Calculated properties

We ran optPBE-vdW on L12 Pb3U (remark: not the ground state) and found that its magnetic moment is 0.65 μ_B/atom. We ran HSE06 hybrid DFT on a (110) slab of AlGaIn2S6 (space group C2/c) (8.3 Å film) and found that its calculated E_gap is 2.80 eV. We ran r²SCAN+SOC on a (100) slab of Au4LaBa (space group I-4m2) (4.2 Å film) and found that its work function φ is 3.29 eV. When a neutral Pt vacancy in Hf2Pt3Ni3 (space group P63/mmc) (48-atom cell, from the pure elements) is calculated with r²SCAN+rVV10, the energy of formation is 2.61 eV. We ran r2SCAN meta-GGA on WTiK2N4 (space group I-4) and found that its cell parameter a is 5.750 Å and its c-axis length is 8.403 Å. We ran DFT (PBEsol) on a slab model of the (10-10) surface of Ga3Zn6Sr2 (about 13 Å thick (on the ordered crystal's own axes)) and found that its cell parameter a is 4.205 Å, its unit-cell parameter b is 7.693 Å, its ⟨d_NN⟩ is 2.650 Å and its distance between the outermost atomic planes is 11.71 Å. We ran DFT (PBEsol) on a (100) slab of dizirconium silicide (space group I4/mmm) (5.8 Å film) and found that its work function φ is 3.59 eV. We ran SevenNet-l3i5 (machine-learned potential) on a (001) slab of niobium(III) oxide (space group C2/c) (9.2 Å film) and found that its specific surface energy is 1.28 J m-2. We ran r2SCAN meta-GGA on a (001) slab of AlMnSi (space group P4/nmm) (5.7 Å film) (remark: doubtful) and found that its magnetic moment is 1.22 μ_B/atom. When the (001) surface of CoTi2S4 (space group C2/m) (10.2 Å film) is calculated with HSE06 hybrid DFT, the work function φ is 5.05 eV. We ran r2SCAN meta-GGA on Li substituting for Ti in ramsdellite TiO2 (space group Pnma) (1 in 8) and found that its total magnetic moment per cell is 3 μB and its highest spin moment of any atom is 1.010 μB. We ran revTPSS on Sn4SeS4 (space group I4/m) (remark: doubtful: it includes the strain energy of another functional's geometry) and found that its Sn4S5–Sn4Se5 mixing energy (I4/m endmembers as reference) is -1.473 meV/atom. When α′-Ag3In (space group Pm-3m) is calculated with DFT-LDA (remark: doubtful), the mean density of states in a window of roughly ±0.4 eV centred on E_F is 0.324 states/eV per atom. We ran LDA (VWN) on Ni2CoFe2 (space group R-3m) and found that its mean density of states in a window of roughly ±0.2 eV centred on E_F is 1.314 states/eV per atom, its electron spin polarization in an energy window around E_F is -49.72 % and its highest spin moment of any atom is 2.376 μB. We ran r2SCAN meta-GGA on SnVS2Se2 (space group P-3m1) and found that its mean density of states in a window of roughly ±0.4 eV centred on E_F is 0.315 states/eV per atom, its electron spin polarization in an energy window around E_F is 82.42 % and its highest spin moment of any atom is 1.377 μB. We ran rev-vdW-DF2 on a neutral vacant germanium site in half-Heusler IrNbGe (space group F-43m) (48-atom cell, from the pure elements) (remark: doubtful: it includes the strain energy of another functional's geometry) and found that its energy of formation is 4.78 eV.